RbPdFeF5 in Imma by PBE+U => volume 17 Å³/atom
L21 Ni2MnGa, (001) in-plane biaxial strain of +1% by GGA-PBEsol => volume 12 Å³/atom
Ag2 Co5 Cu1 in P3m1 by PET-OMat-S (machine-learned potential) => volume 13 Å³/atom
Hf2TiNb3N6 in P3m1 by LDA => volume 10 Å³/atom